{"compound": "rock salt AgBr", "experimental value": "shear modulus = 8.78 GPa (rock salt, single crystal, 300 K, Hill average of measured single-crystal constants, ultrasonic pulse), Young's modulus = 25.3 GPa, Poisson's ratio = 0.397 (NaCl type, polycrystal, Voigt average from single-crystal elastic constants), C11 = 56.3 GPa (cubic, single crystal, 298 K), C12 = 33 GPa (single crystal, 293 K, ultrasonic)", "method": "optB88-vdW", "isotropic shear modulus [GPa]": 9.94, "orientation-averaged Young's modulus [GPa]": 27.8, "isotropic Poisson's ratio": 0.397, "C11 [GPa]": 67.6, "C12 [GPa]": 33.4, "C13 [GPa]": 33.4}